Crystal  Space group  System  Functional  D(E) averaged from about 0.4 eV below to about 0.4 eV above E_F [states/eV per atom]
hexagonal Mo2Ru3Co3  P-6m2  Mn substitutional on Mo (site 2 of 2), substitution level 1/6  HSE06  0.438
Ta3Ru  Pm-3n  -  HSE03  0.511
tetragonal TiVAl2  P4/mmm  -  r2SCAN+D3(BJ)  0.686
rhombohedral Sr2Rh3Pt  R-3m  -  HSE06  0.523